DFT results

crystal  system  method  remark  C-C distance in the transition state (breaking bond) [Å]  magnitude of the transition state's imaginary frequency (rigid slab) [cm-1]  net Bader charge on the adsorbate in the transition state [e]  zero-point correction to the forward barrier [eV]
reaction acac* → CH3C(CH)O* + CH3CO* on Al-terminated NiAl(100)  acac: acetylacetonate  rev-vdW-DF2  the barrier may be too low, as DFT didn't follow the whole path  2.23  174  -2.43  0.00